Calculated properties

GeSbTe in #52, nanosheet, 1-layer-thick film by rev-vdW-DF2 => electron affinity 3.95 eV
KAs2 in C2/m, (110) surface, 13.7 Å film by vdW-DF-cx => electron affinity 2.98 eV
ordered In0.8Ga0.2As0.2Sb0.8 (11-20) in #160, 9.0 Å thick film by HSE => electron affinity 3.71 eV
SbTeBr in P3m1, sheet, 2 layers by rVV10 (remark: doubtful) => electron affinity 5.92 eV